Task: estimate the r²SCAN result for Nb segregated at the Σ5 (210)[001] symmetric tilt grain boundary in fcc Rh (solute coverage of one atom per 0.81 nm²) (remark: this method missed its lab check).
Answer: minimum segregation energy over all sites, relative to a substitutional site in bulk Rh (negative if bound) -0.11 eV